PET-OMAD-S (machine-learned potential) gives the (100) facet of Nb2WTiO8 (Cmmm, #65) (thickness t = 6.8 Å) a surface energy of 0.8 J/m^2. HISS gives the Zn$_2$AgPd(1 1 0) surface (#225) (t$_{film}$ = 4.3 Å) (remark: doubtful: it includes the strain energy of another functional's geometry) a surface energy of 1.0 J/m^2. r2SCAN+SOC gives the GaPtSc(0 1 0) surface (#62) (t$_{film}$ = 8.7 Å) (remark: doubtful: it includes the strain energy of another functional's geometry) a surface energy of 1.7 J/m^2. MACE-MPA-0 (machine-learned potential) gives the InTi$_4$SbN$_2$(11-20) surface (#187) (t$_{film}$ = 7.9 Å) a surface energy of 1.5 J/m^2.